First-principles data

* RhCl₃/Rh(111): rev-vdW-DF2 (remark: some starts fell apart, so it may be short-lived) zero-point energy change on adsorption 0.02 eV, net Bader charge on the adsorbate -0.74 e, work function change on adsorption (one adsorbate per 1.01 nm²) 0.07 eV, highest harmonic wavenumber of the adsorbate 245 cm-1
* Ru(C6H6)(chd) adsorbed on Ru(10-15), chd: 1,3-cyclohexadiene: rev-vdW-DF2 (remark: some starts fell apart, so it may be short-lived) zero-point energy change on adsorption -0.19 eV, net Bader charge on the adsorbate -0.60 e, work function change on adsorption (one adsorbate per 1.69 nm²) -0.88 eV, highest harmonic wavenumber of the adsorbate 3074 cm-1
* SiH₂Cl₂/Mo(110): rev-vdW-DF2 (remark: some starts fell apart, so it may be short-lived) zero-point energy change on adsorption -0.06 eV, net Bader charge on the adsorbate -0.83 e, work function change on adsorption (one adsorbate per 1.12 nm²) 0.23 eV, highest harmonic wavenumber of the adsorbate 1546 cm-1
* SiCl₂I₂ on Si-terminated hexagonal MoSi₂(101̄1): rev-vdW-DF2 zero-point energy change on adsorption 0.02 eV, net Bader charge on the adsorbate 0.01 e, work function change on adsorption (one adsorbate per 1.07 nm²) -0.16 eV, highest harmonic wavenumber of the adsorbate 567 cm-1
* SiHCl₃–TiSi₂(131) adsorption system (Strukturbericht C54 substrate, Si/Ti termination, Miller indices in the a < b < c setting): rev-vdW-DF2 zero-point energy change on adsorption 0 eV, net Bader charge on the adsorbate -0.12 e, work function change on adsorption (one adsorbate per 1.11 nm²) -0.40 eV, highest harmonic wavenumber of the adsorbate 2130 cm-1
* HCHO adsorbed on Ir(211): rev-vdW-DF2 zero-point energy change on adsorption 0.07 eV, net Bader charge on the adsorbate -0.40 e, work function change on adsorption (one adsorbate per 1.09 nm²) -0.12 eV, highest harmonic wavenumber of the adsorbate 2953 cm-1
* AlCl₃ adsorbate on the Al/Rh-terminated RhAl(110) facet: rev-vdW-DF2 zero-point energy change on adsorption 0.01 eV, net Bader charge on the adsorbate -0.14 e, work function change on adsorption (one adsorbate per 1.01 nm²) 0.69 eV, highest harmonic wavenumber of the adsorbate 514 cm-1
* atomic F adsorbed on Ni/Si-terminated NiSi(010) (axes b < a < c): rev-vdW-DF2 zero-point energy change on adsorption 0.05 eV, net Bader charge on the adsorbate -0.88 e, work function change on adsorption (one adsorbate per 1.16 nm²) 0.16 eV, highest harmonic wavenumber of the adsorbate 603 cm-1
* Al(N(CH3)2)2(EtCp) adsorbed on Al/Ir-terminated IrAl(110): rev-vdW-DF2 zero-point energy change on adsorption 0.01 eV, net Bader charge on the adsorbate -0.17 e, work function change on adsorption (one adsorbate per 1.79 nm²) -0.85 eV, highest harmonic wavenumber of the adsorbate 3076 cm-1
* Si2Cl6 adsorbed on Si-terminated HfSi(210) (axes b < c < a): rev-vdW-DF2 (remark: a pose with a barely broken bond is lower; some starts fell apart, so it may be short-lived) zero-point energy change on adsorption -0.02 eV, net Bader charge on the adsorbate -1.13 e, work function change on adsorption (one adsorbate per 1.07 nm²) 0.53 eV, highest harmonic wavenumber of the adsorbate 519 cm-1
* O₂ adsorbate on the Al/Co-terminated CoAl(110) facet: rev-vdW-DF2 (remark: some starts fell apart, so it may be short-lived) zero-point energy change on adsorption 0.03 eV, net Bader charge on the adsorbate -1.37 e, work function change on adsorption (one adsorbate per 0.91 nm²) 0.47 eV, highest harmonic wavenumber of the adsorbate 578 cm-1
* adsorbed SiHF₃ on Si-terminated NiSi₂(111): rev-vdW-DF2 zero-point energy change on adsorption 0.02 eV, net Bader charge on the adsorbate -0.05 e, work function change on adsorption (one adsorbate per 1.15 nm²) 0.16 eV, highest harmonic wavenumber of the adsorbate 2285 cm-1
* cyclo[CH2CH2CH2CH2CHCH] adsorbed on Al-terminated Al3Ti(110): rev-vdW-DF2 zero-point energy change on adsorption 0 eV, net Bader charge on the adsorbate -0.07 e, work function change on adsorption (one adsorbate per 1.4 nm²) -0.49 eV, highest harmonic wavenumber of the adsorbate 3046 cm-1
* CH₃CHCHC(CH₃)O adsorbate on the Co/Si-terminated CoSi(100) facet: rev-vdW-DF2 zero-point energy change on adsorption 0.01 eV, net Bader charge on the adsorbate -0.71 e, work function change on adsorption (one adsorbate per 1.17 nm²) -0.62 eV, highest harmonic wavenumber of the adsorbate 3064 cm-1
* adsorbed NH₃ on Si-terminated NbSi₂(101̄2): rev-vdW-DF2 zero-point energy change on adsorption 0.11 eV, net Bader charge on the adsorbate 0.05 e, work function change on adsorption (one adsorbate per 1.53 nm²) -0.59 eV, highest harmonic wavenumber of the adsorbate 3437 cm-1
* Al(N(CH₃)₂)2(Me-amd) on Al/Ni-terminated NiAl(110), Me-amd: N,N'-dimethylacetamidinate: rev-vdW-DF2 zero-point energy change on adsorption 0.13 eV, net Bader charge on the adsorbate -0.44 e, work function change on adsorption (one adsorbate per 1.64 nm²) -1.51 eV, highest harmonic wavenumber of the adsorbate 3066 cm-1